Simulation summary

monoclinic Li₆Mn₂O₅ in C2 | r²SCAN | enthalpy of formation -1.94 eV/atom
orthorhombic ThZr₂O₆ in Pmmn | r²SCAN | average volume per atom 12.4 Å³/atom
monoclinic Li₄VI₆F in Cm | r2SCAN+U+rVV10 (remark: the magnetic order is undecided) | magnetic moment per atom 0.00 μB per atom
orthorhombic MoPtGa₃Al₃ in Cmmm | r²SCAN | volumetric mass density 6.54 g/cm3 | signed distance to the hull of all other phases (positive above) 215 meV atom⁻¹ | cohesive energy 4.11 eV/atom | N(EF) 0.15 per eV per atom
rhombohedral KFeTi₂Se₄ in R-3m | r²SCAN | average volume per atom 21.2 Å³/atom
tetragonal H₂O₂ in P4₁2₁2 | r2SCAN+rVV10 | calculated smallest direct gap 5.42 eV
orthorhombic Cs₂Co₂O₅ in Cccm | r2SCAN+U | highest magnetic moment on any atom 2.78 μ_B | magnetization 0.00 T | E(lowest non-FM order) − E(FM) -468 meV per magnetic atom
orthorhombic SnVF₅ in Ima2 | r2SCAN+U | average volume per atom 20.9 Å³/atom
monoclinic FeMoI₅ in C2/m | r2SCAN+U+rVV10 | average volume per atom 37.9 Å³/atom
orthorhombic CuFeSe₂ in Fmm2 | a study of an altermagnet's splitting in HSE06 (with r2SCAN's k-mesh correction) (remark: from a coarse k-mesh) | mean AM spin splitting at the HSE06 level 0.066 eV
tetragonal Na₂Be₂AsP in P4mm | HSEsol | magnetic moment per atom 0.00 μB per atom
rhombohedral PaO₃ in R-3m | r²SCAN | volumetric mass density 11.19 g/cm3
Lu2Se3 in Pnma | r2SCAN+rVV10 | volumetric mass density 8.02 g/cm3 | signed distance to the hull of all other phases (positive above) 49 meV atom⁻¹ | cohesive energy 5.50 eV/atom
rhombohedral Zn₈(ClO₄)(NO₃)₁₅ in R3 | r2SCAN+rVV10 | bulk modulus B0 18 GPa
tetragonal RbCrCl₃ in P4/mbm | r2SCAN+U+rVV10 | average volume per atom 24.8 Å³/atom
cubic Ba₄Co₃O₇ in I-43m | r2SCAN+U | highest magnetic moment on any atom 2.40 μ_B | magnetization 0.00 T | E(lowest non-FM order) − E(FM) -146 meV per magnetic atom
rhombohedral Cs₃Zr₂Cl₉ in R-3 | r2SCAN+rVV10 | enthalpy of formation -2.29 eV/atom
orthorhombic CuAlGeS₄ in Imma | r²SCAN | bulk modulus B0 94 GPa
cubic MnRu₂P in Fm-3m | r²SCAN | shear modulus μ 84 GPa | Young's modulus 226 GPa
tetragonal ScNbO₄ in I-4m2 | r²SCAN | volumetric mass density 4.25 g/cm3 | signed distance to the hull of all other phases (positive above) 42 meV atom⁻¹ | cohesive energy 6.95 eV/atom
α-BaCu₂Se₂ | r2SCAN+rVV10 | enthalpy of formation -1.06 eV/atom
trigonal Mg₂CdSb₂ in P3m1 | r²SCAN | magnetic moment per atom 0.00 μB per atom
orthorhombic Ta₂WBC in Cmcm | r²SCAN | average volume per atom 12.4 Å³/atom
SrCuBi in P63/mmc, compare: mixture | PBEsol | GGA-PBEsol atomic volume 26.72 Å³/atom | PBEsol formation enthalpy ΔHf at 0 K -0.538 eV/atom